ScGa2B3N6 (R3), external pressure of 3 GPa
functional: rev-vdW-DF2
theoretical energy gap: 1.24 eV

ZnMgO2 (P-4m2), -2% (001) biaxial strain
functional: PBE+D4
theoretical energy gap: 1.77 eV
expt.: Mg0.5Zn0.5O (alloy): band gap 4.5 eV (film)

TiZr2NbSi4 (Pmmm), +2.4% biaxial strain in the (001) plane, other dimensions held
functional: DFT (PBE)
theoretical energy gap: 0.00 eV

Ga3AlN2P2 (Cmm2), +3.6% biaxial strain in the (001) plane
functional: DFT (PBE)
remark: doubtful: so small a gap may close between the k-points
theoretical energy gap: 0.04 eV